Simulation summary

| Formula | Space group | System | experiment | Theory | Remark | Calculated band gap [eV] |
|---|---|---|---|---|---|---|
| FeNi5As | P4/mmm, no. 123 | at 5 GPa | - | HSE06 hybrid DFT | - | 0.0 |
| K2PbTa2O7 | I4/mmm, no. 139 | - | - | r2SCAN meta-GGA | - | 2.6 |
| LaCuS3 | R-3c, no. 167 | - | - | DFT-LDA | - | 0.0 |
| hcp metallic rhodium | P6_3/mmc, no. 194 | - | Rh (phase not stated): band gap 0 eV (a metal, no gap) | DFT-LDA | - | 0.0 |
| MnNi7 | Fm-3m, no. 225 | - | - | OFR2 | - | 0.0 |
| LaAu | P6_3/mmc, no. 194 | on the lattice of LaPt | - | HSE12s+SOC | - | 0.0 |
| Sc8Pt4Cu2ZnCd | P2/m | - | - | HISS | - | 0.0 |
| NbNi7 | Fm-3m | on the lattice of NbRh7 | - | DFT (PBEsol) | - | 0.0 |
| Ga6NAs5 | P3m1, no. 156 | on the lattice of Ga6NP5 | - | OFR2 | - | 0.0 |
| Ga2AlSb3 | Cm, no. 8 | - | - | DFT-LDA | doubtful: the gap is so narrow that the bands may be crossed or inverted | 0.1 |
| Pb5STe2Se2 | Imm2 | +1.5% uniaxial strain along [010], other dimensions held | - | SCAN+rVV10 | - | 0.6 |
| ordered Mg0.5Zn0.5S0.875Se0.125 | P3m1, no. 156 | +3% biaxial strain in the (10-10) plane | - | HSE06 hybrid DFT | - | 2.7 |